First-principles data

[r2SCAN meta-GGA] ordered SrMg₀.₅Zn₀.₅ in R3m: formation enthalpy = -0.06 eV per atom
[PET-OMat-S (machine-learned potential)] Ni₂CuAl₄ in Amm2: formation enthalpy = -0.42 eV per atom
[PET-MAD-S 1.6 (machine-learned potential)] Fr₂TeS₂ in Cmc2₁: formation enthalpy = -0.95 eV per atom
[PET-OMAD-S (machine-learned potential)] Mg2LaInSi in I4mm: formation enthalpy = -0.39 eV per atom
[BEEF-vdW] CuNi3Sn2Sb in Cm (remark: doubtful: it includes the strain energy of another functional's geometry): formation enthalpy = -0.09 eV per atom
[r²SCAN+D3(BJ)] BiGaSnTe in R3m, ultrathin sheet, 1-layer: formation enthalpy = -0.06 eV per atom
[HSE06 hybrid DFT] Ti3Zn2Ga in Cmmm (remark: doubtful: it includes the strain energy of another functional's geometry): formation enthalpy = -0.29 eV per atom
[TPSS] BaMgGa₄ in P6/mmm (remark: doubtful: it includes the strain energy of another functional's geometry): formation enthalpy = -0.38 eV per atom
[DFT-LDA] Ag2PO4 in Fddd (remark: doubtful: it includes the strain energy of another functional's geometry): formation enthalpy = -1.36 eV per atom
[r2SCAN meta-GGA] Co₂PdNi₆ in C2/m (remark: doubtful: it includes the strain energy of another functional's geometry): formation enthalpy = 0.03 eV per atom
[DFT (PBEsol)] Ga2GeSe in I-42d: formation enthalpy = -0.27 eV per atom
[mBEEF] Ag₂In₂GeO₆ in C2/m (remark: doubtful: it includes the strain energy of another functional's geometry): formation enthalpy = -1.36 eV per atom
[HSE06 hybrid DFT] SrTcO3 in C2/m: formation enthalpy = -2.09 eV per atom
[PET-OMat-S (machine-learned potential)] RuCuAl in F4̄3m: formation enthalpy = 0.22 eV per atom
[HSE06 hybrid DFT] MgPt2Ga in P63/mmc (remark: doubtful: it includes the strain energy of another functional's geometry): formation enthalpy = -0.83 eV per atom
[MACE-MPA-0 (machine-learned potential)] TaNi₂Te₂ in Pnma (remark: doubtful: it includes the strain energy of another functional's geometry): formation enthalpy = -0.38 eV per atom